According to PBEsol ΔSCF on r²SCAN geometries, a fluorine-for-oxygen substitution next to a germanium-for-zirconium substitution in baddeleyite (ZrO2) (charge +1, on the O site with 3 Zr at 2.05 to 2.16 Å, atom: Zr with 6 O at 2.04 to 2.25 Å and 1 F at 2.20 Å, 2.2 Å from the defect) (remark: such values missed their lab check, which had only other elements) has a Zr 3d binding energy shift with respect to the pristine bulk of 0.40 eV.